Formula & System & Functional & Remark & E_seg^FS, interstitial solute from bulk NiSi2 to the SiC fracture surface (negative = bound) [eV] \\
\hline
F interstitial at the NiSi2(111)/3C-SiC(111) coincidence interface with both sides Si-terminated & Γ = 1/1.13 atoms/nm², 9:13 interface supercell, twisted by 13.9°, SiC lattice strained 2.9% and 2.9% & r2SCAN & not checked against measurements; an idealized interface, with no sites tried inside the SiC; the conductor would break within itself first; includes a transfer of charge that parted faces wouldn't have & -5.37 \\